crystal & system & theory & remark & in-plane surface stress τ in the direction of the 5.11 Å cell vector (positive in tension) [N/m] & transverse surface stress (90° to the 5.11 Å cell axis, tensile > 0) [N/m] & magnitude of the surface stress f$_{xy}$ (x along the 5.11 Å cell edge) [N/m] \\
\hline
M-phase (P21/c) Hf$_{0.5}$Zr$_{0.5}$O$_{2}$ (001) film with 4 layers of metal ions and vacuum on both sides & hafnium and zirconium occupying alternate planes, 2 H$_{2}$O added to each face of the 27 Å² cell & r²SCAN+rVV10 & not checked against measurements & 0.08 & 1.40 & 0.59 \\